HSE06 ΔSCF run on HfO2 layer on the (001) surface of germanium, Hf atom (bonded to 7 O at 1.97 to 2.82 Å and 1 Cl at 3.03 Å; bonded to the added Cl; 2.0 Å into the amorphous HfO2 from the interface) at a Ge dangling bond (backed by three Ge) with added Cl (charge 0; 0.2 Å into the amorphous HfO2 from the interface) in a stack (remark: atoms' shifts narrowly missed their lab check; one small model of the interface; includes a wider rearrangement of the stack; the frozen core made Hf's shifts 21% too large in test molecules) finished: core-level Hf 4f binding-energy shift (relative to the same atom without the defect) = 0.13 eV
DFT (r2SCAN) run on amorphous ternary oxide containing indium and zinc in a mole ratio of 1 to 3, Zn atom (bonded to 4 O and 1 H; to 5 O without the defect; 1.80 Å from the defect) at an O vacancy holding one H (charge -1; as H on metal; the missing O was bonded to 1 In and 3 Zn; nearest metals Zn at 1.9 Å, Zn at 2.1 Å, Zn at 2.1 Å, In at 2.2 Å and Zn at 3.1 Å) (remark: such values missed their lab check; a learned potential made the glass; it may ionize in a larger cell; metals trap two of the electrons, and in HSE06 such forms are almost never as stable as charge +1) finished: quadrupole coupling C_Q of ⁶⁷Zn = -12.1 MHz, field-gradient asymmetry η = 0.81
r2SCAN+rVV10 run on GaAlSb2 [P-4m2, #115], substitutional ruthenium on the gallium site (Ru(Ga)), ordered alloy finished: distance from the Ru atom to its nearest neighbour, Sb (charge +1) = 2.55 Å, displacement of the Ru atom from the lattice site (charge +1) = 0.08 Å, distance from the Ru atom to its nearest neighbour, Sb (charge 0) = 2.56 Å, displacement of the Ru atom from the lattice site (charge 0) = 0.07 Å
r2SCAN+rVV10 run on clean Y2O3(111) slab with the bixbyite structure, ligand transfer O* + COF2 → O-COF* + F*, which hands F to a top Y atom (originally bonded to 5 O), surface unit cell of 1.94 nm² (remark: not checked against measurements; a halogen has also taken the site of a surface O; the ligand ends on another atom) finished: reaction energy (from the separated reactants to the product, at the best site found) = -4.30 eV
PBE0-D3(BJ)//ωB97X-D3(BJ) run on ligand-exchange pathway from GeH3Cl + BH3 to GeH4 + BH2Cl in the gas phase (remark: not checked against measurements) finished: reaction enthalpy at 298 K = -36.6 kJ/mol
DFT (r2SCAN) run on Mo2C [Pbcn, #60], vacancy-mediated calcium diffusion, Mo-site substitution plus Mo vacancy, a < c < b cell convention finished: Bader charge of Ca (in the lowest state) = 1.30 e, magnetic moment of Ca (in the lowest state) = 0 μB, relaxation volume (in the lowest state) = -0.5 Å³, shortest Ca-C distance (in the lowest state) = 2.56 Å, shortest Ca-Mo distance (in the lowest state) = 2.76 Å
r2SCAN molecular dynamics run on hydroxylated m-HfO2 (-111) bearing 2.3 on-top and 2.3 bridge-bonded OH/nm², after replacement of OH by Cl at 3.1/nm², one impact of a neutral 25 eV Ar atom, 0° incidence, aim 0.1 Å from the highest Hf atom, line of flight 1.87 Å from O at 0 Å and 0.10 Å from Hf at −1.0 Å relative to the top, T_slab = 0 K (remark: one trajectory, not a mean) finished: greatest depth of the Ar (below the host's highest atom, negative above it) = -0.54 Å, closest approach of the projectile to any Cl atom = 2.50 Å, closest approach of the projectile to any H atom = 2.28 Å, closest approach of the projectile to any Hf atom = 1.58 Å, closest approach of the projectile to any O atom = 2.09 Å
r2SCAN+rVV10 run on wz-Zn0.67Mg0.33O with a cation-site Ca concentration of 16.7%, zero stress, one Zn24Mg16Ca8O48 special quasirandom structure (SQS), single-domain (remark: not checked against measurements) finished: elastic constant C11 = 181 GPa, elastic constant C12 = 115 GPa, elastic constant C13 = 103 GPa, elastic constant C33 = 133 GPa, elastic constant C44 = 42 GPa
rev-vdW-DF2 run on TaBr5 adsorbate on the aluminum-terminated (110) face of Al3Ta already covered by 17.2 additional aluminum atoms per square nanometer, 1.4 nm² surface supercell finished: shortest bond from adsorbate Ta to surface Al = 2.69 Å, shortest bond from adsorbate Br to surface Al = 2.49 Å, longest Ta-Br bond length within the adsorbate = 2.83 Å
RPBE ΔSCF on r2SCAN+rVV10 geometries run on clean (001) face of TiSi2 in the C54 structure, Al atom (in CH3AlCl2; bonded to C and 2 Cl, and to 2 Si and 2 Ti of the surface) of reacted AlMeCl2 (inserted into a surface bond), surface coverage 0.64 nm⁻² (remark: not checked against measurements; the thin slab distorts; the surface is metastable, as it has a lower form; other products may be lower) finished: core-level Al 2p3/2 binding-energy shift (relative to Al bonded to C and 2 Cl in gaseous AlMeCl2, after adding the adsorbate-free surface's work function) = -3.61 eV
PBEsol + harmonic transition-state theory on rescaled r2SCAN geometries and vibrations run on one nitrogen atom introduced into the amorphous TaC structure, neglecting quantum-mechanical tunneling, mean for the set of cells (remark: not checked against measurements; the glass itself settled at a site, which makes this unsure; a cell of the glass isn't fully settled; the settled glass's own saddles weren't calculated, which makes the barrier unsure; a most stable site has a host atom moved to another place, and a lower one may have been missed; the chain of hops may not join up in DFT; a site's energy may be too low, if the glass itself settled; an unconverged hop may be higher; for H in metallic glasses such barriers are mostly above the measured ones; a learned potential made the glass; may be off by several orders of magnitude) finished: log10 of the diffusivity in m²/s (25 °C) = -71.7, log10 of the diffusivity in m²/s (100 °C) = -58.6, log10 of the diffusivity in m²/s (400 °C) = -35.5
CCSD(T)//ωB97X-D3(BJ) run on unimolecular gas-phase decomposition of Co(CO)2(NO)(OH2) to Co(CO)2(NO) + H2O (remark: not checked against measurements; some of this molecule's thresholds have a large triples correction) finished: bond dissociation energy at 0 K = 0.62 eV
HISS run on (O2)_i in a-GaZnO (Ga:Zn = 1:2), EF at the CBM, relative to O2 gas (remark: a learned potential made the glass; not checked against measurements, and a related check on crystals missed; without dispersion) finished: standard deviation over sites beside voids of the formation energy (charge 0) = 0.33 eV, standard deviation over sites beside voids of the formation energy (charge -1) = 0.37 eV, standard deviation over sites beside voids of the formation energy (charge -2) = 0.37 eV
LAK on r2SCAN geometries run on amorphous In-Zn oxide (In:Zn = 2:1), O atom (bonded to 2 In and 2 Zn; to 1 In and 3 Zn without the defect; 3.60 Å from the defect) at interstitial H (charge -1; as a hydroxyl; nearest metals In at 2.2 Å, In at 2.5 Å, Zn at 2.5 Å, In at 2.9 Å and Zn at 3.2 Å) (remark: such values missed their lab check; a learned potential made the glass; it may ionize in a larger cell; metals trap two of the electrons, and in HSE06 such forms are almost never as stable as charge +1) finished: quadrupole coupling C_Q of ¹⁷O = -2.76 MHz
LAK on r2SCAN geometries run on amorphous multicomponent oxide with In, Ga and Zn cations in a mole ratio of 2:1:3, Zn atom (bonded to 4 O; 2.64 Å from the defect) at interstitial H (charge -1; as a hydroxyl; nearest metals Zn at 2.5 Å, In at 2.5 Å, Zn at 2.5 Å, Zn at 2.6 Å and In at 2.7 Å) (remark: such values missed their lab check; a learned potential made the glass; it may ionize in a larger cell; metals trap two of the electrons, and in HSE06 such forms are almost never as stable as charge +1) finished: quadrupole coupling C_Q of ⁶⁷Zn = 18.7 MHz
ωB97M-V/SMD//B3LYP-D4 run on aqueous cleavage of the Ge-O bond of Ge(GeH3)3-OH (a cluster model of germanium) by water, 3 additional explicit water molecules, pure water, associative mechanism (remark: this method missed its lab check) finished: Gibbs energy barrier at 25 °C (largest rise from the reactants or any minimum reached first) = 106.8 kJ/mol, log10 of the Eyring rate per bond in s⁻¹ (25 °C, in pure water) = -5.9